Calculated properties

Crystal  Space group  System  Theory  Remark  Result
AuCu5Zn2  Pbam  neutral Cu-site vacancy (VCu) (site 2 of 3), 32-atom cell, from the pure elements  PET-OMat-S (machine-learned potential)  -  formation enthalpy 0.81 eV
Na2AgCl3  I4/mmm  (001) slab, 8.3 Å film  N12-SX  -  calculated lowest direct bandgap 4.812 eV
Hf5TiC6  P4/mmm  neutral C vacancy (site 3 of 4), 48-atom cell, from the pure elements  r2SCAN+rVV10  -  formation enthalpy 1.13 eV
Au2Cu2SnBi  I4mm  Zn-on-Au substitution (ZnAu) (next to 1 Au, 4 Bi, 4 Cu and 1 Sn), 1 in 10  r2SCAN meta-GGA  -  a-axis lattice constant 4.238 Å; c-axis lattice parameter 12.76 Å; average bond length at the dopant site (10 nearest neighbors) 2.830 Å; change in average atomic volume -0.387 %
TiZn  P4/mmm  (101) slab, 9.0 Å film  r2SCAN meta-GGA  -  surface energy per unit area 1.95 J m-2
BaPd3Ge  Imma  Ga-on-Ge substitution (GaGe), 1 in 6  rev-vdW-DF2  doubtful: it includes the strain energy of another functional's geometry  substitution energy E_sub -0.22 eV
TaAu2Cu  P4/mmm  -  r2SCAN meta-GGA  -  volume 15.9 Å³ per atom
UCo  I213  Pt-on-Co substitution (PtCo), 1 in 16  BEEF-vdW  -  substitution energy E_sub -0.37 eV
Ta4Nb5W  Amm2  -  r2SCAN meta-GGA  -  volume 17.8 Å³ per atom
PrCrO4  I41/amd  (100) surface, 3.6 Å film  DFT (PBEsol)  -  magnetization M 0.50 Bohr magnetons per atom
MoPt5Cu4  P4/mmm  (101) surface, 5.4 Å film  r2SCAN meta-GGA  -  workfunction 5.03 eV
LaScNi2Si2  P-3m1  -  DFT (PBEsol)  -  compression modulus 118 GPa